Calculated properties

AgMg2GaS4 in I-42m / r²SCAN / √⟨u²⟩ per Cartesian component for Ag at 0 K: 0.053 Å / √⟨u²⟩ per Cartesian component for Mg at 0 K: 0.060 Å / √⟨u²⟩ per Cartesian component for Ga at 0 K: 0.044 Å / √⟨u²⟩ per Cartesian component for S at 0 K: 0.053 Å
HgBeS2 in Cm / r²SCAN (remark: signs depend on the cell's orientation) / piezoelectric constant e31: -0.02 C/m² / piezoelectric constant e32: -0.17 C/m² / piezoelectric constant e33: 0.17 C/m² / piezoelectric constant e35: -0.28 C/m²
Mg2WO5 in Cmcm / HSE / electronic contribution to the dielectric constant: 3.64 / refractive index n: 1.91 / Δn: 0.106 / electronic zero-frequency reflectivity R(0): 0.097 / electronic polarizability volume: 10.7 Å³ per formula unit
D019 MoCo3 in P63/mmc / r²SCAN / root mean square atomic displacement (Mo, ∥ c, 298 K): 0.056 Å / r.m.s. amplitude of thermal vibration of Mo transverse to the c-axis at T = 298 K: 0.056 Å / root mean square atomic displacement (Co, ∥ c, 298 K): 0.060 Å / r.m.s. amplitude of thermal vibration of Co transverse to the c-axis at T = 298 K: 0.061 Å
Li4Ga3Si3O12Br in P-43n, at 600 K / r²SCAN / upper cut-off frequency enclosing 50% of the integrated spectral thermal conductivity κ(ω) for 100 nm grains: 55 cm^-1 / upper cut-off frequency enclosing 90% of the integrated spectral thermal conductivity κ(ω) for 100 nm grains: 123 cm^-1
low quartz (SiO2) / r²SCAN / hole Fröhlich coupling constant: 5.6 / Fröhlich coupling constant αe: 1.6
Cs3Fe2Br9 in P63/mmc / r2SCAN+U+rVV10 / average phonon frequency of the Cs atoms: 53 cm^-1 / average phonon frequency of the Fe atoms: 176 cm^-1 / average phonon frequency of the Br atoms: 99 cm^-1
half-Heusler HfCoAs / r²SCAN / F_vib(50 K): 35 meV per atom / F_vib(100 K): 33 meV per atom / F_vib(200 K): 17 meV per atom / F_vib(298 K): -9 meV per atom / F_vib(600 K): -131 meV per atom / F_vib(1000 K): -351 meV per atom
Ca3Rh(CN)3 in P63/m, electrons / r2SCAN with spin–orbit coupling (remark: The undoped crystal's own electrons and holes change the coefficient by 10 μV/K or more up to 10¹⁹ per cm³ at 900 K, and the second set's often at heavier doping and lower temperature too. Those values hang on the gap, and on giving electrons and holes the same relaxation time. r2SCAN usually makes a gap too narrow. HSE06 gives these bands a gap of 1.29 eV) / maximum S²σ/τ at 300 K: 4.1 ×10¹⁰ W/(m K² s) / maximum S²σ/τ at 600 K: 11 ×10¹⁰ W/(m K² s) / maximum S²σ/τ at 900 K: 20 ×10¹⁰ W/(m K² s)
alpha-Ca(BH4)2 in Fddd, holes / HSE06 with spin–orbit coupling / Seebeck coefficient (1e+18 cm⁻³ doping, 900 K): 779 μV K⁻¹ / Seebeck coefficient (1e+19 cm⁻³ doping, 900 K): 581 μV K⁻¹ / Seebeck coefficient (1e+20 cm⁻³ doping, 900 K): 384 μV K⁻¹ / Seebeck coefficient (1e+21 cm⁻³ doping, 900 K): 195 μV K⁻¹
γ-Na2BeF4 in Pnma, absolute temperature 300 K / r²SCAN / phononic part of the thermal conductivity: 2.6 W m-1 K-1 / κ_lat without phonon-isotope scattering: 2.6 W m-1 K-1 / phonon thermal conductivity for a grain size of 100 nm: 2.3 W m-1 K-1 / phonon thermal diffusivity: 0.97 mm²/s / CV/V: 2.68 MJ/(m³ K) / heat-capacity-weighted anharmonic phonon linewidth as a percentage of frequency: 4.2
SrGa2S4 in I422, absolute temperature 300 K / r²SCAN / phononic part of the thermal conductivity: 3.6 W m-1 K-1 / κ_lat without phonon-isotope scattering: 3.6 W m-1 K-1 / phonon thermal conductivity for a grain size of 100 nm: 2.7 W m-1 K-1 / phonon thermal diffusivity: 2.3 mm²/s / CV/V: 1.58 MJ/(m³ K) / heat-capacity-weighted anharmonic phonon linewidth as a percentage of frequency: 2.5
Mg2NbN3 in C2/c, absolute temperature 600 K / r²SCAN / phononic part of the thermal conductivity: 9.0 W m-1 K-1 / κ_lat without phonon-isotope scattering: 9.1 W m-1 K-1 / phonon thermal conductivity for a grain size of 100 nm: 6.0 W m-1 K-1 / phonon thermal diffusivity: 2.9 mm²/s / CV/V: 3.08 MJ/(m³ K) / heat-capacity-weighted anharmonic phonon linewidth as a percentage of frequency: 3.1
TiGeO4 in Cmmm, electrons / HSE06 with spin–orbit coupling / Seebeck coefficient (1e+18 cm⁻³ doping, 600 K): -535 μV K⁻¹ / Seebeck coefficient (1e+19 cm⁻³ doping, 600 K): -339 μV K⁻¹ / Seebeck coefficient (1e+20 cm⁻³ doping, 600 K): -160 μV K⁻¹ / Seebeck coefficient (1e+21 cm⁻³ doping, 600 K): -63 μV K⁻¹
Ba2P2S6 in P21/c, absolute temperature 300 K / r2SCAN+rVV10 / wavenumber below which vibrational modes carry 50% of the heat current: 28 cm^-1 / wavenumber below which vibrational modes carry 90% of the heat current: 66 cm^-1
BaCa2SbP in P4mm, absolute temperature 600 K / r2SCAN+rVV10 / cubic-to-harmonic force ratio in percent at classical thermal displacements: 28 / % of heat-carrying phonon scattering from 4ph processes: 20 / wave-like tunneling share of κL in percent: 9